DFT results

TiRh (Cmcm) | DFT (r2SCAN) | ρ 8.30 g cm⁻³ | E<sub>coh</sub> 5.88 eV atom⁻¹ | electronic density of states at the Fermi level N(E<sub>F</sub>) 0.50 per eV per atom [observed: TiRh (phase not stated): density 8.31 g/cm³]
ordered CaSn<sub>0.5</sub>Ge<sub>0.5</sub>O<sub>3</sub> (Fm-3m) | DFT (r2SCAN) | ρ 5.26 g cm⁻³ | E<sub>coh</sub> 5.21 eV atom⁻¹
NaCl-type barium monosulfide | r²SCAN+rVV10 | ρ 4.31 g cm⁻³ | ΔE vs. competing phases -327 meV/atom | E<sub>coh</sub> 5.10 eV atom⁻¹ [observed: density 4.25 g/cm³ (given as specific gravity), cohesive energy 4.7 eV per atom (from formation heats)]
Pb<sub>2</sub>PoSe (R-3m) | DFT (r2SCAN) | ρ 8.81 g cm⁻³ | ΔE vs. competing phases 20 meV/atom | E<sub>coh</sub> 3.08 eV atom⁻¹
Cs2CaGeBr6 (R-3) | r²SCAN+rVV10 | ρ 4.07 g cm⁻³ | ΔE vs. competing phases 27 meV/atom | E<sub>coh</sub> 3.39 eV atom⁻¹
Sr3As10P4 (P21/c) | r²SCAN+rVV10 | ρ 4.38 g cm⁻³ | ΔE vs. competing phases 34 meV/atom | E<sub>coh</sub> 3.49 eV atom⁻¹
TaRh<sub>2</sub>B<sub>2</sub> (P3<sub>1</sub>) | DFT (r2SCAN) | ρ 12.06 g cm⁻³ | ΔE vs. competing phases -12 meV/atom | E<sub>coh</sub> 6.87 eV atom⁻¹ | electronic density of states at the Fermi level N(E<sub>F</sub>) 0.38 per eV per atom
CsP<sub>2</sub> (P2<sub>1</sub>/m) | DFT (r2SCAN) | ρ 2.87 g cm⁻³ | ΔE vs. competing phases 71 meV/atom | E<sub>coh</sub> 2.99 eV atom⁻¹ | electronic density of states at the Fermi level N(E<sub>F</sub>) 0.20 per eV per atom
SrBi<sub>4</sub>Te<sub>3</sub> (Pm-3m) | DFT (r2SCAN) | ρ 7.75 g cm⁻³ | E<sub>coh</sub> 2.73 eV atom⁻¹ | electronic density of states at the Fermi level N(E<sub>F</sub>) 0.668 per eV per atom
AgCdScI<sub>6</sub> (P312) | r²SCAN+rVV10 | ρ 5.54 g cm⁻³ | ΔE vs. competing phases 76 meV/atom | E<sub>coh</sub> 2.80 eV atom⁻¹
Mg<sub>2</sub>OsSi (P6<sub>3</sub>/mmc) | DFT (r2SCAN) | ρ 6.58 g cm⁻³ | E<sub>coh</sub> 4.32 eV atom⁻¹ | electronic density of states at the Fermi level N(E<sub>F</sub>) 0.578 per eV per atom
BaHf2Se4 (C2/m) | r²SCAN+rVV10 | ρ 7.13 g cm⁻³ | E<sub>coh</sub> 5.45 eV atom⁻¹ | electronic density of states at the Fermi level N(E<sub>F</sub>) 0.44 per eV per atom
MgCuSn (F-43m) | DFT (r2SCAN) | ρ 5.82 g cm⁻³ | ΔE vs. competing phases -33 meV/atom | E<sub>coh</sub> 3.14 eV atom⁻¹ | electronic density of states at the Fermi level N(E<sub>F</sub>) 0.33 per eV per atom
ReCoSi (P4/nmm) | DFT (r2SCAN) | ρ 12.41 g cm⁻³ | ΔE vs. competing phases 194 meV/atom | E<sub>coh</sub> 5.77 eV atom⁻¹ | electronic density of states at the Fermi level N(E<sub>F</sub>) 0.45 per eV per atom
tetragonal silicon(IV) sulfide (I-42d) | DFT (r2SCAN) | ρ 2.28 g cm⁻³ | ΔE vs. competing phases 22 meV/atom | E<sub>coh</sub> 4.26 eV atom⁻¹ [observed: SiS2 (Ibam): cohesive energy 4.21 eV per atom (heats of formation); SiS2 (orthorhombic, Ibam): density 2.02 g/cm³]
YPd<sub>2</sub>Be<sub>3</sub> (P6/mmm) | DFT (r2SCAN) | ρ 6.42 g cm⁻³ | ΔE vs. competing phases 69 meV/atom | E<sub>coh</sub> 4.46 eV atom⁻¹ | electronic density of states at the Fermi level N(E<sub>F</sub>) 0.46 per eV per atom
AuAlSe<sub>2</sub> (P4<sub>2</sub>/m) | DFT (r2SCAN) | ρ 5.42 g cm⁻³ | E<sub>coh</sub> 3.66 eV atom⁻¹
BaPt<sub>2</sub>AuGe (P4mm) | DFT (r2SCAN) | ρ 12.47 g cm⁻³ | E<sub>coh</sub> 4.81 eV atom⁻¹ | electronic density of states at the Fermi level N(E<sub>F</sub>) 0.57 per eV per atom
Na<sub>2</sub>CoNiGe<sub>2</sub> (P-4m2) | DFT (r2SCAN) | ρ 4.69 g cm⁻³ | ΔE vs. competing phases 13 meV/atom | E<sub>coh</sub> 3.39 eV atom⁻¹ | electronic density of states at the Fermi level N(E<sub>F</sub>) 0.22 per eV per atom
ScHf<sub>3</sub>Ti<sub>2</sub>C (R3m) | DFT (r2SCAN) | ρ 8.80 g cm⁻³ | ΔE vs. competing phases 44 meV/atom | E<sub>coh</sub> 6.02 eV atom⁻¹ | electronic density of states at the Fermi level N(E<sub>F</sub>) 0.69 per eV per atom
BaIrAs (P-6m2) | DFT (r2SCAN) | ρ 8.78 g cm⁻³ | E<sub>coh</sub> 4.76 eV atom⁻¹ | electronic density of states at the Fermi level N(E<sub>F</sub>) 0.938 per eV per atom
ordered Sr<sub>0.5</sub>Ca<sub>3.5</sub>Pd (Fm-3m) | DFT (r2SCAN) | ρ 2.58 g cm⁻³ | ΔE vs. competing phases 40 meV/atom | E<sub>coh</sub> 2.76 eV atom⁻¹ | electronic density of states at the Fermi level N(E<sub>F</sub>) 0.55 per eV per atom
Au3NbTe4 (P-43m) | DFT (r2SCAN) | ρ 8.01 g cm⁻³ | ΔE vs. competing phases -41 meV/atom | E<sub>coh</sub> 3.52 eV atom⁻¹
Cs2AuP (Cmcm) | r²SCAN+rVV10 | ρ 6.08 g cm⁻³ | ΔE vs. competing phases -47 meV/atom | E<sub>coh</sub> 2.82 eV atom⁻¹